Hf₆In₂S (Fm-3m)
functional: BLYP
theoretical gap between filled and empty levels: 0.103 eV

K₂H₂VOF₅ (C2/c), neutral vanadium vacancy, 44-atom simulation cell
functional: DFT (PBEsol)
theoretical gap between filled and empty levels: 0.047 eV

ordered GaP₀.₆₂₅Sb₀.₃₇₅ (R3), neutral Ga vacancy (next to 4 P), 32-atom simulation cell
functional: r2SCAN+SOC
theoretical gap between filled and empty levels: 0.000 eV

PdSi3P2 (P1), As substituting for Si (site 6 of 6), 1 in 18
functional: TM
theoretical gap between filled and empty levels: 0.000 eV